Computed values

[DD-RSH-CAM] cubic boron monoarsenide, Ba_B defect: distance from the Ba atom to its nearest neighbour, As (charge +1) = 2.57 Å, displacement of the Ba atom from the lattice site (charge +1) = 0.94 Å, distance from the Ba atom to its nearest neighbour, As (charge 0) = 2.62 Å, displacement of the Ba atom from the lattice site (charge 0) = 0.94 Å, distance from the Ba atom to its nearest neighbour, As (charge -1) = 2.68 Å, displacement of the Ba atom from the lattice site (charge -1) = 0.93 Å